- PdRe$_{3}$ (P6$_{3}$/mmc), spin polarization neglected: r2SCAN meta-GGA E$_{form}$ -0.06 eV per atom
- Ni$_{4}$Sb (C2/c): r2SCAN meta-GGA mass density 9.76 g/cc, cohesive energy per atom 4.28 eV per atom, DOS(E$_{F}$) 0.895 per eV per atom